Calculated properties

PdPtZn6 (space group Fmmm, no. 69) by r²SCAN → average Bader charge of Pd -0.50 e, average Bader charge of Pt -0.97 e, average Bader charge of Zn 0.25 e
La (space group Im-3m) by r²SCAN → average Bader charge of La 0.00 e
K2Sc2HfS6 (space group C2/m, no. 12) by r²SCAN → average Bader charge of K 0.83 e, average Bader charge of Sc 1.89 e, average Bader charge of Hf 2.28 e, average Bader charge of S -1.29 e
NiIrB (space group F-43m) by r²SCAN → average Bader charge of Ni 0.26 e, average Bader charge of Ir -0.43 e, average Bader charge of B 0.17 e
Nb3Cu4Si4 (space group Immm, no. 71) by r²SCAN → average Bader charge of Nb 1.08 e, average Bader charge of Cu -0.38 e, average Bader charge of Si -0.43 e
Cs3LaPu2Te6 (space group C2/m, no. 12) by r2SCAN+rVV10 → average Bader charge of Cs 0.76 e, average Bader charge of La 1.76 e, average Bader charge of Pu 1.63 e, average Bader charge of Te -1.22 e
Ta6RhPd (space group Pm-3, no. 200) by r²SCAN → average Bader charge of Ta 0.57 e, average Bader charge of Rh -1.79 e, average Bader charge of Pd -1.62 e
Cs6InAs3 (space group P21/m) by r2SCAN+rVV10 → average Bader charge of Cs 0.67 e, average Bader charge of In 0.43 e, average Bader charge of As -1.48 e
C4H8MoNO3S2 (space group P21, no. 4) by r2SCAN+rVV10 → average Bader charge of N -1.16 e, average Bader charge of H 0.17 e, average Bader charge of Mo 1.89 e, average Bader charge of C 0.58 e, average Bader charge of O -1.08 e, average Bader charge of S -0.58 e
SrHfWO6 (space group P-31c, no. 163) by r²SCAN → average Bader charge of Sr 1.72 e, average Bader charge of Hf 2.70 e, average Bader charge of W 3.15 e, average Bader charge of O -1.26 e
BaMnSi3O9 (space group P-6c2, no. 188) by r2SCAN+U → average Bader charge of Ba 1.71 e, average Bader charge of Mn 2.15 e, average Bader charge of Si 3.33 e, average Bader charge of O -1.54 e
Y3ZrPt12 (space group P4/mmm, no. 123) by r²SCAN → average Bader charge of Y 1.80 e, average Bader charge of Zr 1.96 e, average Bader charge of Pt -0.61 e
BaHf2CuP4 (space group Cmcm, no. 63) by r²SCAN → average Bader charge of Ba 1.34 e, average Bader charge of Hf 1.94 e, average Bader charge of Cu 0.22 e, average Bader charge of P -1.36 e
Au5AlBi (space group P4/mmm, no. 123) by r²SCAN → average Bader charge of Au -0.46 e, average Bader charge of Al 1.73 e, average Bader charge of Bi 0.60 e
scheelite-type NaBiW2O8 (space group I-4, no. 82) by r²SCAN → average Bader charge of Na 0.90 e, average Bader charge of Bi 2.16 e, average Bader charge of W 2.99 e, average Bader charge of O -1.13 e
Y2Ni2GaAl (space group Pm, no. 6) by r²SCAN → average Bader charge of Y 1.57 e, average Bader charge of Ni -1.60 e, average Bader charge of Ga -0.56 e, average Bader charge of Al 0.64 e